r2SCAN+rVV10 predicts that SrTiO$_{3}$ (perovskite, 8 f.u. cell, 2 Nd in place of Sr, 2 Al in place of Ti) (one quasi-random cell, stress-free) (remark: not checked against measurements) has an energy relative to 0.75 perovskite SrTiO3 + 0.25 perovskite NdAlO3 of 67.3 meV per formula unit.